Computed values

We ran SevenNet-l3i5 (machine-learned potential) on a neutral F vacancy (2-fold site) in GaAuAg2F6 [C2/m, no. 12] (relative to the pure elements, supercell of 30 atoms) and found that its formation energy E_f is 2.96 eV. We ran MACE-MPA-0 (machine-learned potential) on a neutral B interstitial in TaWRu6 [P4/mmm] (32-atom cell, from the pure elements) and found that its formation energy E_f is -1.05 eV. We ran LDA on a neutral Ge interstitial in ordered Cd2Sn0.5Ge0.5O4 [C2/m, no. 12] (relative to the pure elements, supercell of 28 atoms) (remark: doubtful: it includes the strain energy of another functional's geometry) and found that its formation energy E_f is 0.85 eV. When a neutral Hf vacancy (site 1 of 2) in Hf6C5O [C2/m, no. 12] (relative to the pure elements, supercell of 36 atoms) is calculated with PET-OMat-S (machine-learned potential), the formation energy E_f is 6.21 eV.